Compound, System, Method, Remark, ΔG at 25 °C from the lower to the upper of the two points defining the ωB97M-V barrier [kJ mol⁻¹]
aqueous HF + H3PO4 etch step that breaks the Si-N bond of the SiCN model cluster Si(CH2SiH3)(OH)2-NHSiH3, "3 more waters included explicitly, 1 mol dm⁻³ etchant with its components already associated, proceeds associatively", B3LYP-D4/C-PCM, this method missed its lab check; ωB97M-V's Si-N barriers are far below those from measured etch rates, 38.2
F⁻-induced rupture of the Si–Si bond in the model SiGe cluster Si(OH)3-Si(SiH3)2GeH3 in water, "microsolvated by 3 extra waters, 1 mol/L etchant, associative route", B3LYP-D4/C-PCM, this method missed its lab check, 53.2
oxidation of SiF3-SiH3 (a cluster analogue of silicon) at its Si-Si linkage by H2O2 plus HCl in aqueous media, "3 additional explicit water molecules, 1 M preassociated etchant, stepwise oxidation", B3LYP-D4/C-PCM, this method missed its lab check, 52.5
hydrolytic Si–N scission mediated by aqueous H3PO4 in a SiF3-NHSiF3 cluster representing silicon nitride, "microsolvated by 3 extra waters, 1 mol/L etchant, associative route", B3LYP-D4/C-PCM, this method missed its lab check; ωB97M-V's Si-N barriers are far below those from measured etch rates, 42.8